formula; system; functional; formation energy [eV]
wurtzite beryllium oxide; neutral oxygen interstitial, 36-atom simulation cell, Be-rich chemical potentials; DFT (PBEsol); 9.38